When a neutral hydrogen interstitial in HfZrCTe (P6_3mc, No. 186) (simulation box of 32 atoms) is calculated with HSE06 hybrid DFT, the electronic density of states near the Fermi level (within about 0.4 eV) is 0.230 states/eV per atom. When LaCu2GaGe (P4/nmm, No. 129) is calculated with N12, the electronic density of states near the Fermi level (within about 0.4 eV) is 0.461 states/eV per atom. We ran optB88-vdW on iridium substituting for vanadium in CV2 (P-3m1, No. 164) (substitution level 1/18) and found that its electronic density of states near the Fermi level (within about 0.4 eV) is 0.608 states/eV per atom. When Mn substituting for V in Ta2VMoC2 (P3m1) (1 in 4) is calculated with N12 (remark: doubtful: the average over energy may be far from the value at the Fermi level itself, and can even change the other way), the electronic density of states near the Fermi level (within about 0.4 eV) is 0.480 states/eV per atom. When Sr5Ca2 (C2/c, No. 15) is calculated with v2-sregTM, the electronic density of states near the Fermi level (within about 0.4 eV) is 1.546 states/eV per atom. We ran optB86b-vdW on cadmium substituting for indium (site 2 of 2) in Mg12PtIn3 (P4/mmm, No. 123) (substitution level 1/6) and found that its electronic density of states near the Fermi level (within about 0.4 eV) is 0.419 states/eV per atom. When yttrium substituting for lanthanum in La2Cu3Ga4Al (P-4m2, No. 115) (substitution level 1/8) is calculated with DFT (PBEsol), the electronic density of states near the Fermi level (within about 0.4 eV) is 0.453 states/eV per atom. When a neutral missing magnesium atom (site 4 of 4) in Mg3Y2 (P4/mmm, No. 123) (simulation box of 40 atoms) is calculated with r2SCAN+SOC, the electronic density of states near the Fermi level (within about 0.4 eV) is 0.831 states/eV per atom. We ran r2SCAN meta-GGA on manganese substituting for molybdenum in Zr3MoSi2 (Pmc2_1, No. 26) (substitution level 1/4) and found that its electronic density of states near the Fermi level (within about 0.4 eV) is 0.653 states/eV per atom, its spin polarisation in the vicinity of the Fermi level is 2.55 %, its total spin moment m_s of the cell is 0.903 Bohr magnetons and its largest on-site spin moment is 3.479 Bohr magnetons. When a neutral missing selenium atom (site 4 of 4) in Ta2NbMoSe8 (Imm2, No. 44) (simulation box of 24 atoms) is calculated with rVV10, the electronic density of states near the Fermi level (within about 0.4 eV) is 0.538 states/eV per atom. When Zr5FeSb3 (P63/mcm) is calculated with DFT (PBEsol), the electronic density of states near the Fermi level (within about 0.4 eV) is 0.723 states/eV per atom, the spin polarisation in the vicinity of the Fermi level is -5.18 % and the largest on-site spin moment is 1.261 Bohr magnetons. When MnCo2Sn (P4/mmm, No. 123) is calculated with WC, the electronic density of states near the Fermi level (within about 0.4 eV) is 0.577 states/eV per atom, the spin polarisation in the vicinity of the Fermi level is 28.71 % and the largest on-site spin moment is 3.118 Bohr magnetons. As measured, MnCo2Sn (L2_1, Fm-3m) has an ordered moment of 3.6 μB (for Mn). When PtPdTe4 (C2/m) is calculated with DFT (PBEsol), the electronic density of states near the Fermi level (within about 0.4 eV) is 0.436 states/eV per atom, the arithmetic mean of the Voigt and Reuss shear moduli is 34.95 GPa, the Hill-averaged Young's modulus is 89.48 GPa, the VRH Poisson's ratio is 0.280, the longitudinal acoustic velocity (polycrystalline average) is 3.503 km s⁻¹ and the shear sound speed (polycrystalline) is 1.936 km s⁻¹. When oxygen substituting for fluorine in ordered Hf0.5Ti0.5F3 (Fm-3m, No. 225) (16.7% O-doped) is calculated with OFR2, the electronic density of states near the Fermi level (within about 0.4 eV) is 0.107 states/eV per atom, the spin polarisation in the vicinity of the Fermi level is 96.64 %, the total spin moment m_s of the cell is 1 Bohr magnetons and the largest on-site spin moment is 0.896 Bohr magnetons. We ran DFT (PBEsol) on palladium substituting for ruthenium (next to 3 Ga, 5 Nb and 6 Ru) in Nb3Ru4Ga (R-3m, No. 166) (3.57% Pd-doped) and found that its electronic density of states near the Fermi level (within about 0.4 eV) is 0.617 states/eV per atom. We ran optB88-vdW on RuPtAl2 (P4/mmm, No. 123) and found that its electronic density of states near the Fermi level (within about 0.4 eV) is 0.203 states/eV per atom. We ran HSE06 hybrid DFT on lithium substituting for platinum in L11 PtCu (substitution level 1/16) and found that its electronic density of states near the Fermi level (within about 0.4 eV) is 0.348 states/eV per atom. When silicon substituting for gallium in Mg2RhGa (P6_3/mmc, No. 194) (substitution level 1/8) is calculated with r2SCAN+SOC, the electronic density of states near the Fermi level (within about 0.4 eV) is 0.479 states/eV per atom. When Se substituting for N (next to 4 W) in TaWN2 (P3m1) (6.25% Se) is calculated with HSE06 hybrid DFT (remark: doubtful: the cells may differ in a second way, such as a distortion that only some of them made, so their differences needn't come from the stated change), the electronic density of states near the Fermi level (within about 0.4 eV) is 0.280 states/eV per atom. When NbSi (P2_13, No. 198) is calculated with optB88-vdW, the electronic density of states near the Fermi level (within about 0.4 eV) is 0.520 states/eV per atom. We ran BEEF-vdW on a neutral missing ruthenium atom in YbRu2Si2 (I4/mmm, No. 139) (simulation box of 25 atoms) (remark: doubtful) and found that its electronic density of states near the Fermi level (within about 0.4 eV) is 0.445 states/eV per atom. We ran r2SCAN+rVV10 on copper substituting for platinum (3-fold site) in Pt2S3 (R-3m, No. 166) (substitution level 1/12) and found that its electronic density of states near the Fermi level (within about 0.4 eV) is 0.244 states/eV per atom. When mercury substituting for gallium in UCoGa (P-62m, No. 189) (11.1% Hg-doped) is calculated with BEEF-vdW, the electronic density of states near the Fermi level (within about 0.4 eV) is 1.441 states/eV per atom, the spin polarisation in the vicinity of the Fermi level is 47.50 %, the total spin moment m_s of the cell is 13.3 Bohr magnetons and the largest on-site spin moment is 1.815 Bohr magnetons. When a neutral Ti vacancy (site 2 of 5) in Ti5Mo3N4 (Pmm2) (24-atom cell) is calculated with HSE06 hybrid DFT, the electronic density of states near the Fermi level (within about 0.4 eV) is 0.407 states/eV per atom.